Simulation summary

Formula  Space group  Case  Method  Remark  Result  experiment
ordered PdTeSe0.5S0.5  P3m1  P3m1 order with 38% unlike pairs  DFT-PBE  doubtful: it includes the strain energy of another functional's geometry  formation energy -0.22 eV/atom  -
HfTaV2Si4  Pmmm  -  DFT-PBEsol  -  volume 14.5 Å³/atom  -
L12 Pt3In  Pm-3m  -  DFT (r2SCAN)  -  density of states within about 0.2 eV of the Fermi level 0.713 states/eV per atom; mean Fermi velocity 4.207 10⁵ m/s  -
ordered WS0.25Se1.75  P3m1  -2.4% biaxial strain in the (0001) plane  DFT-PBE  -  calculated band gap 0.79 eV  -
Zr3Sc  Pm-3m  +2.25% shear strain between [110] and [001]  DFT-PBE  -  mean distance to the nearest neighbour 3.178 Å; shortest distance from Sc to its first shell of neighbours 3.178 Å; longest distance from Sc to its first shell of neighbours 3.229 Å  -
ordered Cd0.5Zn0.5Te  P3m1  -0.75% biaxial strain in the (0001) plane  PBEsol+D3  without LO-TO splitting  highest zone-center phonon frequency 195 cm-1  -
SnGeSi4O12  C2  at 2 GPa  HSE06@PBE  -  calculated smallest direct gap 5.800 eV  -
cubic perovskite PbSnO3  -  -  PET-OMAD-S (machine-learned potential)  -  shear modulus (Hill average) 80.78 GPa; Young's modulus (Hill average) 206.7 GPa; elastic constant C11 282.8 GPa; elastic constant C12 92.46 GPa; elastic constant C44 72.38 GPa  -
SnCdO2  Cmc2_1  at 1 GPa  rev-vdW-DF2  doubtful: the gap is so narrow that the bands may be inverted  hole mass (harmonic mean over directions) 0.598 m_e  -
CsCl-type SrCd  -  -  SevenNet-l3i5 (machine-learned potential)  -  shear modulus (Hill average) 14.38 GPa; Young's modulus (Hill average) 35.62 GPa; elastic constant C11 39.44 GPa; elastic constant C12 14.35 GPa; elastic constant C44 15.75 GPa; Poisson's ratio (Hill average) 0.239  -
GeSi2O6  C222  on the lattice of SnSi2O6  GLLB-SC  -  calculated smallest direct gap 6.469 eV  -
low cristobalite (SiO2)  -  +2% uniaxial strain along [110]  DFT-PBE  -  static dielectric constant 4.0  unstrained SiO2 (cristobalite, P41212): static permittivity 3.81 (ceramic, microwave frequency)